- hydroxylated monoclinic ZrO$_{2}$($\bar{1}$11) surface (4.5 bridging OH/nm²), surface Zr atom (bonded to 6 O, and to Cl of the adsorbate; 1.7 Å below the adsorbate-free surface's top heavy atom) beside reacted HCl (split into Cl (on Zr) and H (on O)), surface coverage 0.75 nm⁻²: r²SCAN+rVV10 (remark: other products may be lower) smallest bond length d(Zr–O) 2.08 Å, max. Zr-O bond distance 2.27 Å, zirconium–chlorine bond distance to the adsorbate 2.60 Å